Calculated properties

methylated amorphous SiO2 (a model of SiOCH), with 2.8 Si-CH3 and 1.4 OH per nm², reaction OH* + nPrCOOH → C4H7O2* + H2O (nPrCOOH = butanoic acid), 1.45 nm² cell | ωB97M-V//r²SCAN+rVV10 with a CCSD(T) cluster correction (remark: not checked against measurements; one patch of a glass that a learned potential made; the slab may have a lower form) | reaction energy to the adsorbed products, relative to the separated reactants -0.51 eV | reaction energy to the fully separated products, referenced to the separated reactants -0.15 eV | desorption energy of the gaseous by-product 0.36 eV
single silicon solute atom on a substitutional site 4.3 Å below the (111) surface of rhodium | RPBE on rescaled rev-vdW-DF2 geometries (remark: the same calculation in rev-vdW-DF2 missed its lab check on pure metals) | formation energy of substitutional Si on the Rh site (referenced to the elemental solids) -1.15 eV
a free-standing (-111) film of 5 cation layers cut from monoclinic (P21/c) HfO2, with 6 H2O taken up on each face per 44 Å² cell | r²SCAN+rVV10 (remark: this method missed its lab check) | surface energy (mean of both faces, relative to the crystal and free H2O at 0 K) -0.94 J m⁻² | average adsorption energy E_ads per H2O molecule, referenced to the clean slab (negative if favourable) -1.109 eV
cubic tantalum carbide [#225], randomly distributed substitutional Ru on Ta sites, Ta-site fraction 24%, overall site fraction 12.0/100 | PBEsol | calculated density 13.5 g/cc | relative volume difference from the pristine crystal with the same number of sites (uncertain by 0.5 percentage points or more) -2.1 %